Task: estimate the HSE result for a Ga4Co3(0001) slab (space group R-3m) (19.2 Å thick) (remark: doubtful: it includes the strain energy of another functional's geometry).
Answer: surface energy 1.47 J/m²

Task: estimate the HSE12s result for a SnCu2Sc2(1 0 1) slab (space group P4/mbm) (7.8 Å thick) (remark: doubtful: it includes the strain energy of another functional's geometry).
Answer: surface energy 1.40 J/m²

Task: estimate the PET-OMAD-S (machine-learned potential) result for the (001) surface of MgRh4Ge6 (space group I-42m) (9.0 Å film).
Answer: surface energy 1.47 J/m²

Q: What does GGA-PBEsol give for a Ni2La2Ca(1 1 0) slab (space group Cmmm) (12.1 Å thick)?
A: The surface energy is 0.93 J/m².

Task: estimate the r²SCAN result for a ZnCuPt2Sc4(11-20) slab (space group R-3m) (4.6 Å thick).
Answer: surface energy 1.29 J/m²

Q: What does r²SCAN give for the (110) surface of Hf4PdCu (space group P4/mmm) (11.2 Å film)?
A: The surface energy is 1.98 J/m².

Q: What does TM give for a PdY2Se(11-20) slab (space group R-3m) (5.9 Å thick) (remark: doubtful: it includes the strain energy of another functional's geometry)?
A: The surface energy is 1.25 J/m².

Q: What does r²SCAN give for a TcSrO3(0 0 1) slab (space group C2/m) (12.3 Å thick)?
A: The surface energy is 1.12 J/m².

Task: estimate the vdW-DF2 result for an Al3Ga2CuY3(10-10) slab (space group P-62m) (12.0 Å thick) (remark: doubtful: it includes the strain energy of another functional's geometry).
Answer: surface energy 0.96 J/m²

Task: estimate the GGA-PBEsol result for an AlZnZr2(1 0 0) slab (space group I4/mmm) (8.6 Å thick).
Answer: surface energy 1.72 J/m²

Q: What does SevenNet-l3i5 (machine-learned potential) give for an Al2NiTa(1 1 0) slab (space group P4/mmm) (4.0 Å thick)?
A: The surface energy is 1.70 J/m².

Task: estimate the GGA-PBEsol result for a beta-molybdenum digermanide(1 0 0) slab (space group I4/mmm) (6.6 Å thick).
Answer: surface energy 2.24 J/m²

Q: What does r²SCAN give for the (100) surface of InAu7Ge2 (space group I4/mmm) (6.5 Å film) (remark: doubtful: the cell's symmetry or starting geometry may have kept it from a lower structure)?
A: The surface energy is 0.70 J/m².

Task: estimate the r²SCAN+rVV10+SOC result for an Al4GaIr(0 1 0) slab (space group I4_1/amd) (6.3 Å thick) (remark: doubtful: it includes the strain energy of another functional's geometry).
Answer: surface energy 1.61 J/m²

Task: estimate the GGA-PBEsol result for a CrMo2VN4(11-20) slab (space group P3m1) (6.9 Å thick).
Answer: surface energy 2.89 J/m²

Task: estimate the r²SCAN result for the (10-10) surface of MgCu3Zn2 (space group P63/mmc) (7.2 Å film).
Answer: surface energy 1.53 J/m²

Task: estimate the SOGGA result for a TiWO4(1 0 0) slab (space group P2_12_12) (9.3 Å thick) (remark: doubtful: it includes the strain energy of another functional's geometry).
Answer: surface energy 1.31 J/m²

Q: What does r²SCAN give for the (110) surface of Ti4TaRu5 (space group P4/mmm) (6.5 Å film)?
A: The surface energy is 2.71 J/m².

Q: What does HSE give for the (0 1 0) facet of BaCoO3 (barium cobaltate) (space group Cmcm) (9.6 Å thick) (remark: doubtful: it includes the strain energy of another functional's geometry)?
A: The surface energy is 0.58 J/m².

Task: estimate the BEEF-vdW result for a Zn5NbHf4(1 0 1) slab (space group P4/mmm) (6.5 Å thick) (remark: doubtful: it includes the strain energy of another functional's geometry).
Answer: surface energy 1.85 J/m²

Task: estimate the r²SCAN result for a Nb2Hf3C3N2(1 1 0) slab (space group I4/mmm) (9.0 Å thick).
Answer: surface energy 1.60 J/m²

Q: What does HISS give for a Ti6C2N(1 0 0) slab (space group P4_2/mnm) (5.0 Å thick) (remark: doubtful: it includes the strain energy of another functional's geometry)?
A: The surface energy is 2.95 J/m².

Task: estimate the PET-OMat-S (machine-learned potential) result for a HfBaAs2(11-20) slab (space group R-3m) (10.0 Å thick).
Answer: surface energy 0.71 J/m²

Task: estimate the BLYP result for an InAg2ScO4(10-10) slab (space group P-3m1) (14.0 Å thick) (remark: doubtful: it includes the strain energy of another functional's geometry).
Answer: surface energy 0.54 J/m²

Task: estimate the GGA-PBEsol result for an In2V4CN(10-10) slab (space group P-3m1) (7.8 Å thick).
Answer: surface energy 2.48 J/m²

Task: estimate the PBEsol+U result for a CrLiSe2(11-20) slab (space group R-3m) (14.6 Å thick) (remark: doubtful: it includes the strain energy of another functional's geometry).
Answer: surface energy 0.86 J/m²

Task: estimate the DFT-LDA result for a TaTi(1 0 0) slab (space group P4/nmm) (4.9 Å thick) (remark: doubtful: it includes the strain energy of another functional's geometry).
Answer: surface energy 2.23 J/m²

Task: estimate the HISS result for an In2Hf4BN(10-10) slab (space group P-3m1) (5.8 Å thick) (remark: doubtful: it includes the strain energy of another functional's geometry).
Answer: surface energy 2.23 J/m²

Q: What does r²SCAN+SOC give for a Mo2Ta2C3(0 0 1) slab (space group C2/m) (10.4 Å thick)?
A: The surface energy is 2.32 J/m².

Q: What does r²SCAN give for the (1 0 0) facet of CaO2 (calcium dioxide) (space group Pna2_1) (14.0 Å thick)?
A: The surface energy is 1.32 J/m².

Task: estimate the HSE03 result for a Bi3In2Ca2(1 1 0) slab (space group C2/m) (8.7 Å thick) (remark: doubtful: it includes the strain energy of another functional's geometry).
Answer: surface energy 0.45 J/m²

Task: estimate the HISS result for a Rh2TaMg(1 0 0) slab (space group I4/mmm) (6.3 Å thick) (remark: doubtful: it includes the strain energy of another functional's geometry).
Answer: surface energy 2.28 J/m²